Crystal & Case & Method & Remark & Infrared intensity (per cell, field normal to the surface) [km/mol] \\
\hline
NH$_{2}$/H-terminated AlN(10$\bar{1}$0) (one NH$_{2}$ on each surface Al, one H on each surface N) & band of the symmetric N-H stretch of weakly hydrogen-bonded NH2 bonded to Al (one mode per cell) at the reacting site after the step N-H* + Hf(NMe2)4 → N-Hf(NMe2)3* + HNMe2, 0.9 nm² supercell & PBEsol & not checked against measurements; the product may have lower forms & 5.4 \\
H-covered In0.5Ga0.5P(001)-2×2 & band of the antisymmetric P-H stretch of PH2 bonded to P (one mode per cell) at the reacting site after the step PH3(g) + H* → PH2* + H2(g) (at a surface P atom; with one H on each dimer), 1.3 nm² supercell & rev-vdW-DF2 & not checked against measurements; the product may have lower forms & 0.8 \\